{"compound": "a-In-Ga-O (cation ratio In:Ga = 1:2)", "system": "O atom (bonded to 1 In and 3 Ga; 2.75 Å from the defect) at an O vacancy holding two H (charge +2; as one H on metal and a hydroxyl; the missing O was bonded to 1 In and 2 Ga; nearest metals Ga at 1.9 Å, In at 2.2 Å, Ga at 2.5 Å, Ga at 2.8 Å and Ga at 3.6 Å)", "method": "DFT-r2SCAN", "remark": "not checked against measurements; a learned potential made the glass; without the cell's charged background, about 0.2 eV higher per unit of positive charge; with the core hole its sign may differ", "initial-state O 1s core-level binding energy shift relative to the O average in the defect-free film [eV]": 0.52, "initial-state chemical shift of the O 1s XPS binding energy from the same atom's defect-free value [eV]": -0.05}
{"compound": "amorphous indium gallium zinc oxide with an atomic ratio of In:Ga:Zn = 1:3:2", "system": "O atom (bonded to 1 In, 1 Ga and 1 Zn; 3.45 Å from the defect) at an O vacancy holding one H (charge +1; as H on metal; the missing O was bonded to 2 In and 1 Ga; nearest metals In at 1.9 Å, In at 2.1 Å, Ga at 2.8 Å, Zn at 3.3 Å and Ga at 3.4 Å)", "method": "DFT-r2SCAN", "remark": "not checked against measurements; a learned potential made the glass; without the cell's charged background, about 0.2 eV higher per unit of positive charge; with the core hole its sign may differ", "initial-state O 1s core-level binding energy shift relative to the O average in the defect-free film [eV]": -0.58, "initial-state chemical shift of the O 1s XPS binding energy from the same atom's defect-free value [eV]": -0.01}
{"compound": "a-In-Zn-O (cation ratio In:Zn = 2:1)", "system": "O atom (bonded to 4 In; 2.75 Å from the defect) at an O vacancy holding one H (charge +1; as H on metal; the missing O was bonded to 4 In; nearest metals In at 1.9 Å, In at 2.1 Å, In at 2.4 Å, In at 2.6 Å and In at 3.3 Å)", "method": "DFT-r2SCAN", "remark": "not checked against measurements; a learned potential made the glass; without the cell's charged background, about 0.2 eV higher per unit of positive charge; with the core hole its sign may differ", "initial-state O 1s core-level binding energy shift relative to the O average in the defect-free film [eV]": 0.41, "initial-state chemical shift of the O 1s XPS binding energy from the same atom's defect-free value [eV]": 0.15}
{"compound": "amorphous indium gallium zinc oxide with an atomic ratio of In:Ga:Zn = 1:1:2", "system": "O atom (bonded to 3 In; 3.12 Å from the defect) at an O vacancy (charge 0; the missing O was bonded to 2 In and 1 Ga; nearest metals Ga at 1.5 Å, In at 1.7 Å, In at 2.2 Å, Ga at 3.3 Å and Ga at 3.5 Å)", "method": "DFT-r2SCAN", "remark": "not checked against measurements; a learned potential made the glass; with the core hole its sign may differ", "initial-state O 1s core-level binding energy shift relative to the O average in the defect-free film [eV]": 0.05, "initial-state chemical shift of the O 1s XPS binding energy from the same atom's defect-free value [eV]": 0.16}
{"compound": "amorphous indium gallium zinc oxide with an atomic ratio of In:Ga:Zn = 2:3:1", "system": "O atom (bonded to 2 Ga and 1 Zn; 2.72 Å from the defect) at interstitial H (charge -1; as H on metal; nearest metals Zn at 1.6 Å, Ga at 1.7 Å, Ga at 3.2 Å, Ga at 3.5 Å and Zn at 3.6 Å)", "method": "DFT-r2SCAN", "remark": "not checked against measurements; a learned potential made the glass; usually not the lowest form at this charge; without the cell's charged background, about 0.2 eV higher per unit of positive charge; with the core hole its sign may differ", "initial-state O 1s core-level binding energy shift relative to the O average in the defect-free film [eV]": -0.70, "initial-state chemical shift of the O 1s XPS binding energy from the same atom's defect-free value [eV]": -0.19}
{"compound": "a-In-Ga-O (cation ratio In:Ga = 1:1)", "system": "O atom (bonded to 2 In and 2 Ga; to 1 In and 2 Ga without the defect; 3.43 Å from the defect) at interstitial H (charge -1; as a hydroxyl; nearest metals Ga at 2.3 Å, Ga at 2.6 Å, In at 2.6 Å, In at 2.9 Å and Ga at 3.1 Å)", "method": "DFT-r2SCAN", "remark": "not checked against measurements; a learned potential made the glass; metals trap two of the electrons, and in HSE06 such forms are almost never as stable as charge +1; includes a lasting rearrangement of the glass; without the cell's charged background, about 0.2 eV higher per unit of positive charge; with the core hole its sign may differ", "initial-state O 1s core-level binding energy shift relative to the O average in the defect-free film [eV]": 0.68, "initial-state chemical shift of the O 1s XPS binding energy from the same atom's defect-free value [eV]": 0.03}
{"compound": "amorphous Ga-Zn oxide (Ga:Zn = 1:1)", "system": "O atom (bonded to 1 Ga and 2 Zn; to 2 Ga and 2 Zn without the defect; 3.39 Å from the defect) at interstitial H (charge +1; as a hydroxyl; nearest metals Ga at 2.3 Å, Zn at 2.4 Å, Zn at 2.5 Å, Ga at 2.7 Å and Ga at 2.8 Å)", "method": "DFT-r2SCAN", "remark": "not checked against measurements; a learned potential made the glass; without the cell's charged background, about 0.2 eV higher per unit of positive charge; with the core hole its sign may differ", "initial-state O 1s core-level binding energy shift relative to the O average in the defect-free film [eV]": 0.33, "initial-state chemical shift of the O 1s XPS binding energy from the same atom's defect-free value [eV]": 0.17}
{"compound": "amorphous-phase InGaZnO4", "system": "O atom (bonded to 2 In and 1 Ga; 3.81 Å from the defect) at an O vacancy with one H 2.2 Å away (charge -1; as H on metal; the missing O was bonded to 1 Ga and 2 Zn; the metals nearest to the vacant site are Zn at 1.6 Å, Ga at 1.7 Å, Zn at 1.7 Å, Zn at 2.7 Å and Zn at 3.3 Å)", "method": "DFT-r2SCAN", "remark": "not checked against measurements; a learned potential made the glass; it may ionize in a larger cell; metals trap two of the electrons, and in HSE06 such forms are almost never as stable as charge +1; without the cell's charged background, about 0.2 eV higher per unit of positive charge; with the core hole its sign may differ", "initial-state O 1s core-level binding energy shift relative to the O average in the defect-free film [eV]": -0.35, "initial-state chemical shift of the O 1s XPS binding energy from the same atom's defect-free value [eV]": 0.24}